Computed values

a-Ta2O5 (4.7 OH/nm²), etch step *Ta + *OH + HCl(g) + H2O(g) → *Ta-Cl + H2O(g) + H2O(g) (HCl turning OH into H2O, with H2O as the proton's relay), before the step the site Ta has bonds to O of 1.90, 1.90, 1.90, 2.04, 2.09 and 2.10 Å, 1.27 nm² slab cell by r2SCAN+rVV10 (remark: one patch of a glass that a learned potential made; the surface is metastable, as it has a lower form) → shift in the out-of-plane dipole per cell relative to the pre-step surface (positive toward vacuum, after reaction and loss of any volatile product) -0.38 e Å